DFT results

[hybrid DFT (HSE06)] tungsten ditelluride in C2/m: calculated band gap with spin-orbit coupling = 0.08 eV; vs experiment: WTe2 (1T', 6-layer polytype): band gap 0.06 eV (quantum spin Hall monolayer on bilayer graphene/6H-SiC, scanning tunneling spectroscopy)
[DFT (r2SCAN)] Sr-Pd-Pt-Al compound SrPdPtAl5 in Imm2: calculated band gap with spin-orbit coupling = 0.00 eV
[hybrid DFT (HSE06)] La-Cu-Pb compound LaCuPb in P6_3/mmc: calculated band gap with spin-orbit coupling = 0.00 eV
[hybrid DFT (HSE06)] lithium bismuth indium oxide (LiBiInO4) in Imma: calculated band gap with spin-orbit coupling = 0.00 eV
[hybrid DFT (HSE06)] palladium tin sulfide (PdSn4S3) in Pm: calculated band gap with spin-orbit coupling = 0.00 eV
[DFT (r2SCAN)] Hf-Co-Ir compound Hf5Co2Ir in I4/mcm: calculated band gap with spin-orbit coupling = 0.00 eV
[DFT (r2SCAN)] Cr-Pd-Pt compound CrPdPt3 in C2/m: calculated band gap with spin-orbit coupling = 0.00 eV
[hybrid DFT (HSE06)] copper germanium telluride in Imm2: calculated band gap with spin-orbit coupling = 0.00 eV
[hybrid DFT (HSE06)] CaSn2As2 in R-3m: calculated band gap with spin-orbit coupling = 0.00 eV
[r²SCAN+rVV10] La6Bi2SbSe3 in C2/m: calculated band gap with spin-orbit coupling = 0.00 eV
[DFT (r2SCAN)] Ni-Rh-Sn compound NiRhSn in P4/nmm: calculated band gap with spin-orbit coupling = 0.00 eV
[DFT (r2SCAN)] lanthanum rhodium platinum silicide (La2RhPt3Si4) in P-4m2: calculated band gap with spin-orbit coupling = 0.00 eV
[hybrid DFT (HSE06)] lanthanum tin oxide (La2SnO) in P4/nmm: calculated band gap with spin-orbit coupling = 0.00 eV
[DFT (r2SCAN)] Cu-Au-Zn compound CuAuZn5 in Imma: calculated band gap with spin-orbit coupling = 0.00 eV
[r²SCAN+rVV10] K7AuH5 in Cmcm: calculated band gap with spin-orbit coupling = 0.00 eV
[hybrid DFT (HSE06)] potassium actinium gold arsenide (KAcAu2As2) in P-3m1: calculated band gap with spin-orbit coupling = 0.10 eV
[DFT (r2SCAN)] Au-In compound Au5In6 in C2/m: calculated band gap with spin-orbit coupling = 0.00 eV
[DFT (r2SCAN)] Hf-Ta-Ni compound HfTaNi6 in P-6m2: calculated band gap with spin-orbit coupling = 0.00 eV
[hybrid DFT (HSE06)] nickel tin telluride (NiSnTe4) in P2/m: calculated band gap with spin-orbit coupling = 0.00 eV
[DFT (r2SCAN)] titanium indium antimonide (Ti2InSb3) in P-4m2: calculated band gap with spin-orbit coupling = 0.00 eV
[DFT (r2SCAN)] Sc2MgAg2Au2In in P-4m2: calculated band gap with spin-orbit coupling = 0.00 eV
[DFT (r2SCAN)] Hf2Rh5P in Pbam: calculated band gap with spin-orbit coupling = 0.00 eV
[hybrid DFT (HSE06)] Rb2Po5 in C2/m: calculated band gap with spin-orbit coupling = 0.00 eV
[DFT (r2SCAN)] Mg-Au-Zn compound Mg2Au9Zn in P4/mmm: calculated band gap with spin-orbit coupling = 0.00 eV
[DFT (r2SCAN)] Co-Cu-Sn compound CoCuSn6 in R-3: calculated band gap with spin-orbit coupling = 0.00 eV
[DFT (r2SCAN)] Pt-Ag-Zn compound Pt2Ag3Zn4 in C2/m: calculated band gap with spin-orbit coupling = 0.00 eV
[DFT (r2SCAN)] niobium nickel telluride (Nb2Ni5Te6) in P-1: calculated band gap with spin-orbit coupling = 0.00 eV
[DFT (r2SCAN)] Ba3Ir4Si16 in I4/mmm: calculated band gap with spin-orbit coupling = 0.00 eV
[DFT (r2SCAN)] Sc4As3Te in P63/mmc: calculated band gap with spin-orbit coupling = 0.00 eV
[r²SCAN+rVV10] europium lutetium gold telluride (EuLuAuTe3) in P2_1/m: calculated band gap with spin-orbit coupling = 0.00 eV
[DFT (r2SCAN)] La-Au-Al compound LaAuAl2 in Cmcm: calculated band gap with spin-orbit coupling = 0.00 eV
[DFT (r2SCAN)] Pt8Ge2B in C2/m: calculated band gap with spin-orbit coupling = 0.00 eV